Within r²SCAN+rVV10, YbIn(110) deposited on bcc W(110) is found to have a work of separation of 2.92 J/m², a shortest distance across of 2.80 Å and a contact potential of -1.28 eV.
Within r²SCAN+rVV10, RbLuSe2(10-14) deposited on Zn2PN3(100) is found to have a work of separation of 0.818 J/m², a shortest distance across of 2.33 Å and an interface dipole of -0.896 eV.
HoMg(110) deposited on PtCoO2(01-12) was studied in r²SCAN+rVV10, where its work of separation equals 3.77 J/m², its shortest distance across equals 1.94 Å and its contact potential equals -1.23 eV.
Within r²SCAN+rVV10, P-6m2 LiPd(10-10) on C2/m MgMoO4(110) (remark: this method failed a lab check: work of separation) is found to have a work of separation of 0.735 J/m².
Within r²SCAN+rVV10, SrTl(110) deposited on Sc2Te3(001) (remark: this method failed a lab check: work of separation) is found to have a work of separation of 1.09 J/m².
Within r²SCAN+rVV10, SnF3(100) deposited on GaSb(100) is found to have a work of separation of 0.409 J/m², a shortest distance across of 2.13 Å and an interface dipole of 0.157 eV.
Fm-3m Co(111) on Pm-3m SrMg(110), fit 3 was studied in r²SCAN+rVV10, where its work of separation equals 2.42 J/m², its shortest distance across equals 2.59 Å and its contact potential equals 2.41 eV.
CdBr2(0001) [4H polytype] deposited on GaAs(111)A, fit 2 was studied in r²SCAN+rVV10, where its work of separation equals 0.276 J/m², its shortest distance across equals 3.25 Å and its interface dipole equals -0.353 eV.
Within r²SCAN+rVV10, Pm-3m RuAl(100) on Cmce LaOS(110), fit 2 (remark: this method failed a lab check: work of separation) is found to have a work of separation of 2.61 J/m².
Within r²SCAN+rVV10, Nb(110) on top of baddeleyite-type ZrO2(001) (remark: this method failed a lab check: a work of adhesion's change between two substrates) is found to have a work of separation of 2.42 J/m², a work of adhesion (at most twice the metal's surface energy) of 2.42 J/m² and a contact angle of 91.3 degrees.
SrNbO3(010) deposited on BaHfN2(001) was studied in r²SCAN+rVV10 (remark: this method failed a lab check: work of separation), where its work of separation equals 3.21 J/m².
Cr3C(010) deposited on Hf2S(0001) was studied in r²SCAN+rVV10, where its work of separation equals 4.84 J/m², its shortest distance across equals 2.43 Å and its contact potential equals -0.0482 eV.
Within r²SCAN+rVV10, BiOF(001) deposited on BaSnF6(10-10) is found to have a work of separation of 0.374 J/m², a shortest distance across of 2.50 Å and an interface dipole of -0.297 eV.
MgPSe3(0001) deposited on hexagonal MoTe2(0001) was studied in r²SCAN+rVV10, where its work of separation equals 0.305 J/m², its shortest distance across equals 3.97 Å and its interface dipole equals -0.128 eV.
NaYS2(10-14) deposited on BaHfN2(001) was studied in r²SCAN+rVV10, where its work of separation equals 1.14 J/m², its shortest distance across equals 2.49 Å and its interface dipole equals 2.88 eV.
RbTbS2(10-14) deposited on Si3Ge(210) [diamond structure (310)] was studied in r²SCAN+rVV10, where its work of separation equals 0.821 J/m², its shortest distance across equals 2.21 Å and its interface dipole equals -1.22 eV.
Within r²SCAN+rVV10, Au(110) deposited on Cu2SiS3(010) (remark: this method failed a lab check: work of separation) is found to have a work of separation of 1.26 J/m².
P63mc BeO(10-10) on P63mc AlN(10-10) was studied in r²SCAN+rVV10, where its work of separation equals 1.25 J/m², its shortest distance across equals 1.69 Å and its interface dipole equals -0.204 eV.
Within r²SCAN+rVV10, CoSn(10-10) deposited on BaSe3(100) (remark: this method failed a lab check: work of separation) is found to have a work of separation of 1.66 J/m².
Within r²SCAN+rVV10, Zn2V2O7(021) deposited on CuGaS2(110) is found to have a work of separation of 0.652 J/m², a shortest distance across of 1.90 Å and an interface dipole of 0.438 eV.
Pt3Ge(112) deposited on Cu(110) was studied in r²SCAN+rVV10, where its work of separation equals 3.41 J/m², its shortest distance across equals 2.43 Å and its contact potential equals 0.600 eV.
Within r²SCAN+rVV10, Fm-3m LaH2(110) on P63/mmc GaSe(0001) (remark: this method failed a lab check: work of separation) is found to have a work of separation of 0.618 J/m².
Within r²SCAN+rVV10, HfSiS(001) deposited on hexagonal CdSe(10-10) (remark: this method failed a lab check: work of separation) is found to have a work of separation of 0.321 J/m².
Cs2PbCl6(100) deposited on WO3(001) was studied in r²SCAN+rVV10, where its work of separation equals 0.136 J/m², its shortest distance across equals 3.07 Å and its interface dipole equals -0.499 eV.
Within r²SCAN+rVV10, ZrN(100) deposited on rhombohedral Ga2O3(01-12) (remark: this method failed a lab check: work of separation) is found to have a work of separation of 1.57 J/m².
Cr3Si(110) deposited on Cu(110) was studied in r²SCAN+rVV10, where its work of separation equals 4.65 J/m², its shortest distance across equals 2.38 Å and its contact potential equals -0.261 eV.
P6/mmm ThNi2(10-11) on Pnma NiSi(001) was studied in r²SCAN+rVV10, where its work of separation equals 3.68 J/m², its shortest distance across equals 2.15 Å and its contact potential equals -1.37 eV.
Within r²SCAN+rVV10, Nb3Te4(10-10) deposited on Cu(100) is found to have a work of separation of 1.61 J/m², a shortest distance across of 2.60 Å and a contact potential of -1.02 eV.
Within r²SCAN+rVV10, Pm-3m TbZn(100) on I41/amd YSi2(001) is found to have a work of separation of 2.87 J/m², a shortest distance across of 2.67 Å and a contact potential of -1.33 eV.
P-3m1 SiTe2(0001) on P4/mmm TiAl(101) was studied in r²SCAN+rVV10, where its work of separation equals 1.91 J/m², its shortest distance across equals 2.56 Å and its contact potential equals 0.607 eV.
Within r²SCAN+rVV10, Fm-3m PbSe(100) on Fm-3m Li2S(110) is found to have a work of separation of 0.391 J/m², a shortest distance across of 2.81 Å and an interface dipole of 0.108 eV.
RbSmO2(0001) deposited on SnS2(0001) was studied in r²SCAN+rVV10, where its work of separation equals 0.418 J/m², its shortest distance across equals 3.55 Å and its interface dipole equals -3.55 eV.